Computed values

K$_2$SBr$_3$I$_3$ in #160 | GGA-PBE | computed smallest direct gap: 0.856 eV
rock-salt ScN in Fm-3m | GGA-PBE | longitudinal speed of sound in a polycrystal: 9.788 km/s | transverse speed of sound in a polycrystal: 6.062 km/s | elastic Debye temperature: 882.2 K [experimental value: Debye temperature = 721 K]
B$_2$NAs in #187 | DFT-LDA | lowest optical phonon at the zone centre (negative if imaginary): -260.5 cm⁻¹
ordered Si$_{0.375}$Ge$_{0.625}$ in #25, (100) biaxial strain, ε = -0.75% | r²SCAN | longest distance from Ge to its first shell of neighbours: 2.436 Å | strain normal to the (100) plane: 0.333 %
PbLiSi in #194 | DFT-LDA | lowest optical phonon at the zone centre (negative if imaginary): 44.98 cm⁻¹
LuAlN2 in I41/amd | PET-OMat-S (machine-learned potential) (remark: without LO-TO splitting) | highest zone-center phonon frequency: 629 cm⁻¹
Si$_3$C$_2$ in #160, (0001) biaxial strain, ε = -4.5% | rev-vdW-DF2 | volume: 11 Å³ per atom
alpha-VSr$_2$O$_4$ in #139 | GGA-PBE | net magnetic moment: 0.1 μB per atom
Mo$_2$W$_2$Nb$_3$ in #42, (001) biaxial strain, ε = +0.75% | LAK | density of states within about 0.2 eV of the Fermi level: 0.658 states/eV per atom
CoZrSi$_2$ in #31 | GGA-PBEsol | formation energy: -0.8 eV per atom
In$_2$Ag$_3$Au in #187, pressure: 8 GPa | PBE+D3 | computed band gap: 0.0 eV
Sn$_2$Ge$_5$Si$_5$ in #156 | PET-OMat-S (machine-learned potential) | shear modulus (Hill average): 42.03 GPa | Young's modulus (Hill average): 102.4 GPa | elastic constant C11: 121.3 GPa | elastic constant C12: 31.79 GPa | elastic constant C13: 26.83 GPa | elastic constant C33: 132.5 GPa